[a learned potential (on structures that it relaxed and DFT didn't)] wurtzite-derived Mg2PN3, ion: Mg, by: vacancy, directions: 1: migration barrier for Mg by vacancies along the easiest path, by a learned potential = 0.85 eV